First-principles data

| compound | system | theory | remark | result |
|---|---|---|---|---|
| Mg at the Σ11 [1-10] symmetric tilt grain boundary with (113) boundary plane in fcc Cu | substitutional at Cu site, 1.18 solute atoms/nm² | LAK + Landauer transport | the same calculation in r2SCAN missed its lab check on pure metals' clean boundaries; may not be converged | solute-induced increase in specific grain boundary resistance 0.0066 fΩ m²; areal resistance 0.0736 fΩ m²; ⟨R⟩, average electron reflection probability 7.69 %; area-normalized Landauer conductance 1.045 ×10¹⁵ S/m² |
| amorphous SiO2 with 4.1 OH per nm², carrying the product of Ru(chd)(CO)3 → Ru(chd)(CO)2* + CO | reaction Ru(chd)(CO)2* + H2 → Ru(chd)(CO)2(H2) (which leaves the surface), surface cell area 1.45 nm² | optB88-vdW//r2SCAN+rVV10 | not checked against measurements; a higher saddle may lie on the way; one patch of a glass that a learned potential made; the precursor's own reaction is doubtful; the slab has a lower form | Ea from the adsorbed state 0.19 eV; energy of the transition state with respect to the separated reactants 0.15 eV; largest Ea from a path minimum 0.24 eV |
| gaseous SiH(NiPr2) | name: (diisopropylamido)hydridosilicon | ωB97M-V//ωB97X-D3(BJ) | - | change in cation energy upon geometry optimization from the neutral structure -0.46 eV |
| Pt(MeCp)Me3 adsorbed on a free sheet of graphene | adsorbed without dissociation, 0.77/nm² | rev-vdW-DF2//r2SCAN+rVV10 | not checked against measurements | electronic adsorption energy ΔE_ads, exothermic negative -0.52 eV |
| SiO2/Si3N4 stack | N atom (bonded to 3 Si at 1.71 to 1.76 Å; 1.8 Å from the defect's centre; 2.2 Å into the amorphous Si3N4 from the interface) at a Si dangling bond (backed by two N and one O) (charge +1; 1.9 Å into the amorphous Si3N4 from the interface) in a stack | PBEsol ΔSCF on HSE06 geometries | atoms' shifts narrowly missed their lab check; one small model of the interface | N 1s XPS peak shift toward higher binding energy from the average position inside the amorphous Si3N4 before the defect is introduced 1.31 eV; N 1s initial-state shift with respect to the average binding energy in the interior of the amorphous Si3N4 without the defect 1.19 eV; final-state term in ΔEB(N 1s), taking the interior mean of the defect-free amorphous Si3N4 as zero 0.12 eV |
| underdense amorphous InGaZnO4 of density 4.75 g/cm³ | O atom (bonded to 2 In and 1 Ga; 3.40 Å from the defect) at an O vacancy (charge +2; the missing O was bonded to 3 In and 1 Ga; nearest metals In at 2.0 Å, Ga at 2.2 Å, In at 2.4 Å, In at 2.8 Å and Zn at 3.5 Å) | r2SCAN | not checked against measurements; a learned potential made the glass; without the cell's charged background, about 0.2 eV higher per unit of positive charge; with the core hole its sign may differ | O 1s binding energy shift in the initial-state approximation, relative to the O mean in the pristine film -0.22 eV; initial-state oxygen 1s core-electron binding energy minus that of the same atom without the defect 0.10 eV |
| bare cobalt(0001) | reaction [C4H7O]* + Ru(EtCp)2 → EtCp* + [C4H7O]Ru(EtCp)* (Ru(EtCp)2 = bis(ethylcyclopentadienyl)ruthenium) at a full inhibitor layer of butanal (bound by butanal → C4H7O* + ½ H2; 6.1 per nm²), less one molecule per cell,, cell footprint 1.47 nm², gas pressure set to 10 Pa | transition-state theory on optB88-vdW//r2SCAN+rVV10 | not checked against measurements; a structure isn't fully relaxed; from a constrained structure, not a true saddle; the reference layer relaxed to a lower form; with estimated vibrations | log10 of the forward rate constant from the adsorbed state (s⁻¹) at 250 °C -44.4 |
| vacant O site in amorphous In–Ga–Zn oxide (In:Ga:Zn = 4:2:3) | site average, EF at the conduction-band edge, referenced to ½O2 | HISS | a learned potential made the glass; not checked against measurements; some of its traps are shallow in r2SCAN, and may ionise in a larger cell | formation energy in charge state 0 3.92 eV |
| gas-phase reaction of Ru(C6H6) with CH3OH giving the oxidative-addition product RuH(C6H6)(CH3O) | - | ωB97X-D3(BJ) | - | length of the reacting O–H bond in the second reactant 0.96 Å; Mayer bond order in reactant 2 of the O–H bond involved in the reaction 0.98; Hirshfeld (stockholder) charge of oxygen in the second reactant -0.26 e |
| O interstitial at the asymmetric 77° (9 -5 -4 -3)/(-3 8 -5 -7) grain boundary in hcp Ru | rank 1 among 116 sites, lowest MLIP energy first, solute density 1.09 nm⁻² | PBEsol + Landauer transport | the same calculation in r2SCAN missed its lab check on pure metals' clean boundaries | solute-induced increase in specific grain boundary resistance 0.036 fΩ m²; areal resistance 0.742 fΩ m²; average reflection probability R for electrons incident from the (9 -5 -4 -3) grain 52.3 %; average reflection probability R for electrons incident from the (-3 8 -5 -7) grain 55.8 %; area-normalized Landauer conductance 0.7280 ×10¹⁵ S/m² |
| amorphous In-Ga-Zn oxide (In:Ga:Zn = 2:1:1) | O atom (bonded to 1 In, 1 Ga and 1 Zn; to 1 In, 2 Ga and 1 Zn without the defect; 3.22 Å from the defect) at interstitial H (charge +1; as a hydroxyl; nearest metals Zn at 2.4 Å, Ga at 2.5 Å, In at 2.7 Å, Zn at 2.8 Å and Ga at 3.1 Å) | HSE06 on r2SCAN geometries | such values missed their lab check; a learned potential made the glass | NQCC C_Q for ¹⁷O 3.56 MHz |
| hydroxylated monoclinic ZrO2(-111) with 4.5 bridging OH nm⁻² | full inhibitor layer of trimethoxy(propyl)silane (bound by Si(nPr)(OMe)3 + H* → SiC5H13O2* + CH4O), 2.3 molecules per nm² in a 1.33 nm² surface cell | optB88-vdW//r2SCAN+rVV10 | r2SCAN+rVV10 missed its lab check on layers' densities and losses; sensitive to the site | mean energy of reaction per molecule -1.77 eV; reaction energy of putting back the most weakly held molecule -1.96 eV |
| gas-phase dissociation AlMe(OAc) → AlMe + OAc | - | r2SCAN-D4//ωB97X-D3(BJ) | not checked against measurements | bond cleavage energy at 0 K 4.19 eV |
| baddeleyite-type HfO2 | N_O–Si_Hf pair, charge +2, spin 1/2, on the O site with 3 Hf at a mean 2.08 Å, about C1 symmetry, nucleus: Hf with 6 O at 2.04 to 2.24 Å and 1 N at 2.22 Å, 2.22 Å from the atom with the most spin | DD-PBE0 on HSE06 geometries | - | spin density integrated over the atom's Voronoi cell -0.008 electrons |
| Al_ad on fcc Al(110) | unreconstructed surface | RPBE + transition-state theory with r2SCAN vibrations | the same calculation in r2SCAN missed its lab check; this ideal face wouldn't be stable in equilibrium | log10 D_defect (cm²/s) at 300 °C, ⊥ [-110] -5.6 |
| 5-layer stack of WS2 in AbA CaC AbA BcB CbC stacking | stacking sequence read from the bottom up, capital letters denote anions | rev-vdW-DF2 | not checked against measurements | lattice constant (fixed at the monolayer value) 3.170 Å; interlayer binding energy Eb per interface 22.63 meV/Å²; electrostatic potential offset between vacuum plateaus (top minus bottom) -61.3 mV; vertical electric polarisation P_2D (upwards taken as positive) -0.543 pC/m |
| reaction RhOBr⁺(g) → RhO⁺(g) + Br(g) | - | ωB97M-V//ωB97X-D3(BJ) | not checked against measurements; a ground state's spin is unsure | dissociation energy at 0 K 1.43 eV |
| a free-standing (112) film of 8 cation layers cut from tetragonal (P42/nmc) Hf0.5Zr0.5O2 | indexed on a 3.6 × 3.6 × 5.2 Å cell, Hf and Zr in alternate planes, with 1 × (3 O replaced by 2 N) on each face per 37 Å² cell | r2SCAN+rVV10 | not checked against measurements; it may have no barrier to the lower form; only metastable | out-of-plane distance between metal-ion layers 7 and 8, numbered from the termination with the higher vacuum level 1.423 Å |
| O diffusion into the Al-terminated Al3Ti(110) surface | 1.4 × 10¹⁴ O atoms/cm², migration from the most favorable site no deeper than 2.15 Å to the most favorable one 2.15–5 Å deep | rev-vdW-DF2 | not checked against measurements | overall electronic energy barrier (w/o ZPVE) 0.44 eV; ΔZPE‡ 0 eV; pre-exponential factor at 300 °C 4.4e+12 s⁻¹ |
| GaCl3 adsorbed on Cl-terminated Si(100)-(2×1) with one Cl per dimer atom | adsorbed without dissociation, 0.85/nm² | r2SCAN+rVV10 | not checked against measurements; counts from the monomer, though the vapour can be largely dimers | electronic adsorption energy ΔE_ads, exothermic negative -0.41 eV |
| c-In2O3 | point defect Co_i, in the most stable geometry along its diffusion pathway | PBEsol | a rival form or path lies close; the supercell may bias an open shell's anisotropy; not checked against measurements | minimum eigenvalue of the elastic dipole tensor P(q = +2), electron chemical potential at the VBM (positive for a defect that expands the host) 5.8 eV; elastic dipole tensor, middle principal component, q = +2, EF at VBM, positive if the defect expands the lattice 7.6 eV; most positive principal value of the elastic dipole tensor for charge state +2, Fermi level pinned at the VBM (positive for an expansive defect) 10.3 eV |
| free pair of neutral fluorine and ruthenium atoms | lowest-energy state found, with respect to the isolated atoms | scalar-relativistic r2SCAN | not checked against measurements | interaction potential at an internuclear distance of 0.5 Å 790.5 eV; interaction potential at an internuclear distance of 0.6 Å 426.1 eV; interaction potential at an internuclear distance of 0.7 Å 233.7 eV; interaction potential at an internuclear distance of 0.8 Å 133.4 eV; interaction potential at an internuclear distance of 0.9 Å 78.96 eV; interaction potential at an internuclear distance of 1 Å 47.13 eV |
| bare RuAl(110) | Si atom (in Cl2Si; bonded to 2 Cl, and to Ru of the surface) of reacted SiCl4 (split into Cl2Si (on Ru) and 2 × Cl (on Al and Ru)), coverage 1.00 per nm² | RPBE ΔSCF on r2SCAN+rVV10 geometries | not checked against measurements; other products may be lower | Si 2p3/2 CLS relative to Si coordinated to 4 Cl in an isolated SiCl4 molecule, with the pre-adsorption surface work function added -4.66 eV |
| the reaction Rh(CH2CHCHCH2)* → Rh(CH2CHCCH2)* + H* on Rh(111) | - | RPBE//rev-vdW-DF2 | this method puts whole depositions too far uphill | ΔE of reaction with adsorbates at infinite separation 0.24 eV |